Calculated properties

ωB97M-V//ωB97X-D3(BJ) predicts that the breakup of the free negative ion AlF2I⁻ into AlFI⁻ and F fragments (remark: not checked against measurements) has a ΔE_diss(0 K) of 5.21 eV.
ωB97M-V//ωB97X-D3(BJ) gives WHCl2⁻(g) → WHCl(g) + Cl⁻(g) (remark: not checked against measurements) a ΔE_diss(0 K) of 2.73 eV.
ωB97M-V//ωB97X-D3(BJ) gives the gas-phase dissociation SiHF2Cl⁻ → SiHFCl⁻ + F (remark: not checked against measurements; the ion is at best metastable) a ΔE_diss(0 K) of 4.49 eV.
ωB97M-V//ωB97X-D3(BJ) predicts that VO2⁻(g) → VO(g) + O⁻(g) (remark: not checked against measurements; unsure, as CCSD(T) disagrees) has a ΔE_diss(0 K) of 5.82 eV.
ωB97M-V//ωB97X-D3(BJ) gives the gas-phase dissociation Ir(allyl)(CO)⁻ → Ir(CO)⁻ + allyl (remark: not checked against measurements; unsure, as CCSD(T) disagrees) a ΔE_diss(0 K) of 3.13 eV.
ωB97M-V//ωB97X-D3(BJ) predicts that the gas-phase dissociation HfCl3(NHMe)⁻ → HfCl3 + NHMe⁻ (remark: not checked against measurements) has a ΔE_diss(0 K) of 4.67 eV.
ωB97M-V//ωB97X-D3(BJ) predicts that the gas-phase dissociation GaMe(iBu)⁺ → GaMe + iBu⁺ (rearranged) (remark: not checked against measurements) has a ΔE_diss(0 K) of 1.97 eV.
ωB97M-V//ωB97X-D3(BJ) predicts that the fragmentation of gaseous NI2⁺ to NI⁺ and a neutral I atom (remark: not checked against measurements; a ground state's spin is unsure; spin-contaminated) has a ΔE_diss(0 K) of 2.07 eV.
ωB97M-V//ωB97X-D3(BJ) gives the breakup of the free negative ion GeClI2⁻ into GeClI⁻ and I fragments (remark: not checked against measurements) a ΔE_diss(0 K) of 2.97 eV.
ωB97M-V//ωB97X-D3(BJ) gives the reaction PH2(NH2)⁺(g) → PH2⁺(g) + NH2(g) (remark: not checked against measurements) a ΔE_diss(0 K) of 4.42 eV.
ωB97M-V//ωB97X-D3(BJ) predicts that the unimolecular dissociation pathway AlF2(NH2)⁻ → NH2⁻ + AlF2 in vacuum (remark: not checked against measurements) has a ΔE_diss(0 K) of 4.20 eV.
ωB97M-V//ωB97X-D3(BJ) predicts that the gas-phase dissociation Ir(O)H2⁻ → Ir(O)H⁻ + H (remark: not checked against measurements) has a ΔE_diss(0 K) of 3.05 eV.
ωB97M-V//ωB97X-D3(BJ) predicts that the gas-phase dissociation TiCl3(OSiMe3)⁺ → TiCl3⁺ + OSiMe3 (remark: not checked against measurements) has a ΔE_diss(0 K) of 4.11 eV.
ωB97M-V//ωB97X-D3(BJ) gives gas-phase fragmentation of the PbCl⁻ anion to Pb⁻ and atomic Cl (remark: not checked against measurements) a ΔE_diss(0 K) of 4.07 eV.
ωB97M-V//ωB97X-D3(BJ) predicts that the gas-phase dissociation guan⁻ → CH3CHNC(N(CH3)2)NCH(CH3)2 + CH3⁻ (parent molecule: the neutral radical of the N,N'-diisopropyl-2-dimethylamidoguanidinato ligand) (remark: not checked against measurements) has a ΔE_diss(0 K) of 2.87 eV.
ωB97M-V//ωB97X-D3(BJ) predicts that the breakup of the free negative ion IrO3⁻ into IrO2⁻ and O fragments (remark: not checked against measurements) has a ΔE_diss(0 K) of 3.92 eV.
ωB97M-V//ωB97X-D3(BJ) gives the gas-phase dissociation Se(SiMe3)Cl⁻ → Se(SiMe3)⁻ + Cl (remark: not checked against measurements) a ΔE_diss(0 K) of 2.00 eV.
ωB97M-V//ωB97X-D3(BJ) gives the breakup of the free negative ion CFClI2⁻ into CFClI⁻ and I fragments (remark: not checked against measurements) a ΔE_diss(0 K) of 1.18 eV.
ωB97M-V//ωB97X-D3(BJ) gives the gas-phase dissociation Ta(NtBu)(NMe2)3⁺ → Ta(NtBu)(NMe2)2 + NMe2⁺ (remark: not checked against measurements; a ground state's spin is unsure; the ion is taken intact, though it has a lower isomer) a ΔE_diss(0 K) of 5.71 eV.
ωB97M-V//ωB97X-D3(BJ) predicts that the gas-phase dissociation AlF3(NHMe2)⁻ (in loosely held pieces) → AlF3⁻ + HNMe2 (remark: not checked against measurements; the ion is at best metastable; a dipole-bound anion wouldn't show in this basis) has a ΔE_diss(0 K) of 0.32 eV.
ωB97M-V//ωB97X-D3(BJ) gives the gas-phase dissociation H2S2⁺ → SH⁺ + SH (parent molecule: disulfane) (remark: not checked against measurements) a ΔE_diss(0 K) of 4.13 eV.
ωB97M-V//ωB97X-D3(BJ) predicts that the gas-phase dissociation HfFCl3⁺ → HfCl3⁺ + F (remark: not checked against measurements) has a ΔE_diss(0 K) of 3.14 eV.
ωB97M-V//ωB97X-D3(BJ) gives the gas-phase dissociation SnMe3(SMe)⁻ → SnMe3⁻ + SMe (remark: not checked against measurements; the ion is at best metastable) a ΔE_diss(0 K) of 1.39 eV.
ωB97M-V//ωB97X-D3(BJ) predicts that the gas-phase formation of Cl⁻ and GaCl2(PH3) from the loosely held adduct GaCl3(PH3)⁻ (remark: not checked against measurements) has a ΔE_diss(0 K) of 2.20 eV.